the reaction cyclo[CCCHCHCHCH]* → CCHCHCHCHC* on Mo(110) by optB88-vdW//rev-vdW-DF2 (remark: not checked against measurements) → surface reaction energy ΔE, each adsorbate in its own cell -0.37 eV